First-principles data

With r²SCAN+rVV10//rev-vdW-DF2, we obtain for the reaction CH3F* → CH3* + F* on Ir(211) (remark: the same calculation in rev-vdW-DF2 missed its lab check) a barrier height from the adsorbed reactant to the transition state of 1.21 eV and an apparent activation energy relative to the gas-phase reactant of 0.71 eV.
Calculations on the elementary step AlH(CH3)Cl* → Al(CH3)Cl* + H* at the Al/Rh-terminated (110) surface of RhAl with RPBE//rev-vdW-DF2 yield a barrier height from the adsorbed reactant to the transition state of 0.04 eV and an apparent activation energy relative to the gas-phase reactant of -1.84 eV.
Calculations on the reaction Nb(CH3NCH2)(N(CH3)2)* → Nb(N(CH3)2)* + CH3NCH2* on Si-terminated NbSi2(10-12) with RPBE//rev-vdW-DF2 (remark: the saddle has no imaginary mode on a rigid slab) yield a barrier height from the adsorbed reactant to the transition state of 1.04 eV.
Calculations on the reaction Ru(C2H5)Cp(CO)2* → Ru(C2H5)(CO)2* + (Cp)* on Ru(0001) with rev-vdW-DF2 (remark: this method missed its lab check; DFT didn't follow the whole path) yield a barrier height from the adsorbed reactant to the transition state of 0.56 eV and an apparent activation energy relative to the gas-phase reactant of -2.25 eV.
Calculations on CCH2OH(a) → CH2C(a) + OH(a) on the cobalt (0001) surface with optB88-vdW//rev-vdW-DF2 (remark: the same calculation in rev-vdW-DF2 missed its lab check) yield a barrier height from the adsorbed reactant to the transition state of 0.62 eV.
With RPBE//rev-vdW-DF2, we obtain for the cyclo[CCCHCHCHCH](a) → cyclo[CCCCHCHCH](a) + H(a) step on an Al3Ti(110) slab with Al termination a barrier height from the adsorbed reactant to the transition state of 1.83 eV.
With RPBE//rev-vdW-DF2, we obtain for the reaction CH3C* → CH2C* + H* on Si-terminated TaSi2(10-12) a barrier height from the adsorbed reactant to the transition state of 1.02 eV.
Calculations on the elementary step SiF3CH3* → CH3* + SiF3* on Ni-terminated δ-phase Ni2Si(100) (b < a < c setting) with r²SCAN+rVV10//rev-vdW-DF2 (remark: the same calculation in rev-vdW-DF2 missed its lab check) yield a barrier height from the adsorbed reactant to the transition state of 0.65 eV and an apparent activation energy relative to the gas-phase reactant of 0.04 eV.
With RPBE//rev-vdW-DF2, we obtain for CH2NH2* → CH2NH* + H* on the Al-terminated Al3Ta(110) surface a barrier height from the adsorbed reactant to the transition state of 1.22 eV.
With rev-vdW-DF2, we obtain for SiBrI(ads) → SiI(ads) + Br(ads) on C54-TiSi2(131) (Si/Ti termination, a < b < c) (remark: this method missed its lab check; a bond is so stretched that an adsorbate may be little more than its pieces; the barrier may be far too high, as the path may not begin at the reactant's lowest pose; the saddle is mainly another motion than the bond's breaking) a barrier height from the adsorbed reactant to the transition state of 0.84 eV.
With RPBE//rev-vdW-DF2, we obtain for scission of chemisorbed BBB into adsorbed B2 and adsorbed B on CsCl-type RuSi(110) with Ru/Si termination (remark: the surface itself rearranges; the saddle has no imaginary mode on a rigid slab) a barrier height from the adsorbed reactant to the transition state of 1.23 eV.
With rev-vdW-DF2, we obtain for the reaction Ti(N(CH3)2)2(NH2)Cl2* → Ti(N(CH3)2)2(NH2)Cl* + Cl* on N/Ti-terminated TiN(100) (remark: this method missed its lab check) a barrier height from the adsorbed reactant to the transition state of 0.57 eV.
With RPBE//rev-vdW-DF2, we obtain for Al(CH3CH(CH2)CH3)3I* → Al(CH3CH(CH2)CH3)3* + I* on the Al-terminated θ-CuAl2(001) surface a barrier height from the adsorbed reactant to the transition state of 0.47 eV.
With optB88-vdW//rev-vdW-DF2, we obtain for the elementary step SiCl3I* → SiCl3* + I* at the Co/Si-terminated (100) surface of CoSi (remark: the same calculation in rev-vdW-DF2 missed its lab check) a barrier height from the adsorbed reactant to the transition state of 0.14 eV and an apparent activation energy relative to the gas-phase reactant of -0.94 eV.
Calculations on the reaction COOH* → CO* + OH* on Al/Co-terminated CoAl(110) with rev-vdW-DF2 (remark: this method missed its lab check) yield a barrier height from the adsorbed reactant to the transition state of 0.48 eV.
Calculations on SiHI2* → SiI2* + H* on Mo(111) with optB88-vdW//rev-vdW-DF2 (remark: the same calculation in rev-vdW-DF2 missed its lab check; the path may rise further; only an estimate, as no saddle converged; further bonds break past the saddle) yield a barrier height from the adsorbed reactant to the transition state of 0.00 eV.
Calculations on the reaction Pt(CH3)(Cp)* → Pt(Cp)* + CH3* on Si-terminated PtSi(011) (axes b < a < c) with r²SCAN+rVV10//rev-vdW-DF2 (remark: the same calculation in rev-vdW-DF2 missed its lab check; the surface itself rearranges; the saddle is mainly another motion than the bond's breaking) yield a barrier height from the adsorbed reactant to the transition state of 0.39 eV.
Calculations on the reaction Ni(CH2CHCH2)(Cp)* → Ni(Cp)* + CH2CHCH2* on Al/Ni-terminated NiAl(110) precovered with 12.8 Al per nm² (supercell area of 0.94 nm²) with RPBE//rev-vdW-DF2 (remark: DFT didn't follow the whole path) yield a barrier height from the adsorbed reactant to the transition state of 0.59 eV and an apparent activation energy relative to the gas-phase reactant of 0.62 eV.
Calculations on the reaction BBB* → B2* + B* on Si-terminated tetragonal MoSi2(112) with r²SCAN+rVV10//rev-vdW-DF2 (remark: the same calculation in rev-vdW-DF2 missed its lab check; the saddle has no imaginary mode on a rigid slab; the surface itself rearranges; the barrier may be too low, as DFT didn't follow the whole path) yield a barrier height from the adsorbed reactant to the transition state of 1.08 eV.
Calculations on the elementary step CCHCHCHC* → CHCHC* + CHC* on Al-terminated γ-phase TiAl(110) with rev-vdW-DF2 (remark: this method missed its lab check; a much lower path may exist) yield a barrier height from the adsorbed reactant to the transition state of 1.47 eV.
Calculations on CH3CH2CH3* → CH3CH2CH2* + H* on Ni(111) with rev-vdW-DF2 (remark: this method missed its lab check) yield a barrier height from the adsorbed reactant to the transition state of 0.74 eV and an apparent activation energy relative to the gas-phase reactant of 0.39 eV.
With r²SCAN+rVV10//rev-vdW-DF2, we obtain for MoO2(NH2)Cl* decomposition to MoO2(NH2)* + Cl* over Mo/N-terminated β-Mo2N(001) (remark: the same calculation in rev-vdW-DF2 missed its lab check; the program warned about an electronic state; the top lies below the separated reactants or products) a barrier height from the adsorbed reactant to the transition state of 0.45 eV.
Calculations on the elementary step CCHCHCHCHC* → CCHCHCHCC* + H* on the Si-terminated (210) surface of TiSi (cell with b < c < a) with optB88-vdW//rev-vdW-DF2 (remark: the same calculation in rev-vdW-DF2 missed its lab check) yield a barrier height from the adsorbed reactant to the transition state of 1.41 eV.
With rev-vdW-DF2, we obtain for decomposition of surface-bound Pt(CH3C(O)CHC(CH2)O) to adsorbed Pt and adsorbed CH3C(O)CHC(CH2)O on platinum (111) (remark: this method missed its lab check) a barrier height from the adsorbed reactant to the transition state of 0.97 eV.